First-principles data

Task: estimate the PBE result for ordered In0.75Ga0.25P0.5As0.5 in P1, No. 1.
Answer: computed electronic gap between occupied and empty levels 0.000 eV

Task: estimate the HSE03 result for Na6CdBr8 in Fm-3m, No. 225.
Answer: computed band gap Eg 4.43 eV

Task: estimate the MACE-MPA-0 (machine-learned potential) result for ordered Na0.5Li0.5NbO3 in R3m, No. 160 (remark: doubtful: the cell and its end members may not have kept one structure).
Answer: alloy formation enthalpy from the R3m parent compounds NaNbO3 and LiNbO3 0.147 meV/atom

Task: estimate the PBEsol+D3 result for Cl substituting for Te (site 3 of 3) in a sheet of Sb4Se3Te3 (1 in 6) (remark: doubtful: it includes the strain energy of another functional's geometry).
Answer: substitution energy E_sub -0.35 eV

Q: What does PBE give for a (0 1 0)-oriented Li2ScBiS4 surface in C2/m, No. 12 (7.6 Å film)?
A: The E_vac − E_VBM is 5.64 eV.

Q: What does PBEsol give for a (11-20)-oriented TaMoC2 surface in P-6m2, No. 187 (8.9 Å film)?
A: The average DOS within approximately ±0.2 eV of the Fermi level is 0.549 states/eV per atom.

Task: estimate the HSE06 result for the (11-20) surface of MgSnN2 in R3m (6.8 Å film).
Answer: electron affinity χ 4.47 eV

Q: What does EAM (force field) give for CuAl4 in Immm, No. 71?
A: The average volume per atom is 14.3 A^3/atom.